Simulation summary

DLPNO-CCSD(T)/CBS//B3LYP-D4 plus ωB97M-V/SMD solvation predicts that the breaking of the Si-N bond by HF$_{2}$⁻(aq) in SiN_x modeled as the cluster Si(NH$_{2}$)$_{3}$-N(SiH$_{3}$)$_{2}$ (associative pathway, 3 additional explicit waters, etchant concentration 1 mol/L) (remark: this method missed its lab check; the change with temperature is unreliable; probably overstates the barrier, as another protonated group would leave first; ωB97M-V's Si-N barriers are far below those from measured etch rates) has a log10 of the Eyring rate per bond in s⁻¹ (80 °C, 1 mol/L of etchant) of -0.5. r2SCAN-D4/SMD//B3LYP-D4 predicts that the aqueous cleavage of the Si-B bond of SiH2(OH)-BH3⁻ (a cluster model of boron-doped silicon) by OH⁻ (3 further explicit waters, etchant at 1 mol/L, direct path with no adduct) (remark: this method missed its lab check; the change with temperature is unreliable; continuum solvation is poor at so high a charge) has a log10 of the Eyring rate per bond in s⁻¹ (80 °C, 1 mol/L of etchant) of -8.9. LC-ωPBE-D3(BJ)/SMD//B3LYP-D4 predicts that the cleavage of the Si–N bond by aqueous HF$_{2}$⁻ in the Si(OH)$_{3}$-NHCH$_{3}$ cluster model of SiCN (associative pathway, 3 additional explicit waters, etchant concentration 1 mol/L) (remark: this method missed its lab check; the change with temperature is unreliable; ωB97M-V's Si-N barriers are far below those from measured etch rates) has a log10 of the Eyring rate per bond in s⁻¹ (80 °C, 1 mol/L of etchant) of 7.1. LC-ωPBE-D3(BJ)/SMD//B3LYP-D4 gives Si–Si bond oxidation by H$_{2}$O$_{2}$ in the presence of HCl in water (Si(SiH$_{3}$)F$_{2}$-SiH$_{3}$ cluster model of Si) (3 extra explicit H2O, preassociated etchant at 1 mol/L, multistep oxidation) (remark: this method missed its lab check; the change with temperature is unreliable) a log10 of the Eyring rate per bond in s⁻¹ (80 °C, 1 mol/L of preassociated etchant) of -2.3. r2SCAN-D4/SMD//B3LYP-D4 gives Si-C bond breaking by F⁻ in the water-solvated Si(OSiH$_{3}$)$_{3}$-CH$_{3}$ cluster model of a low-dielectric-constant organosilicate (associative pathway, 3 additional explicit waters, etchant concentration 1 mol/L) (remark: this method missed its lab check; the change with temperature is unreliable; B3LYP-D4 and ωB97M-V disagree, so the saddle may be misplaced) a log10 of the Eyring rate per bond in s⁻¹ (80 °C, 1 mol/L of etchant) of -14.8. DLPNO-CCSD(T)/CBS//B3LYP-D4 plus ωB97M-V/SMD solvation gives the aqueous-phase breaking of the Si-H bond of Si(OH)$_{2}$F-H by the F⁻ ion (associative pathway, 3 additional explicit waters, etchant concentration 1 mol/L) (remark: this method missed its lab check; the change with temperature is unreliable) a log10 of the Eyring rate per bond in s⁻¹ (80 °C, 1 mol/L of etchant) of -0.9. PBE0-D3(BJ)/SMD//B3LYP-D4 predicts that the aqueous-phase Si–O bond-breaking reaction between HF and Si(OH)$_{3}$-OH (1 further explicit water, etchant at 1 mol/L, associative path) (remark: this method missed its lab check; the change with temperature is unreliable) has a log10 of the Eyring rate per bond in s⁻¹ (80 °C, 1 mol/L of etchant) of -0.5. LC-ωPBE-D3(BJ)/SMD//B3LYP-D4 predicts that the splitting of the silicon–hydrogen bond of Si(GeH$_{3}$)(SiH$_{3}$)$_{2}$–H (a cluster mimicking SiGe) by HF dissolved in water (associative pathway, 3 additional explicit waters, etchant concentration 1 mol/L) (remark: this method missed its lab check; the change with temperature is unreliable) has a log10 of the Eyring rate per bond in s⁻¹ (80 °C, 1 mol/L of etchant) of -2.1.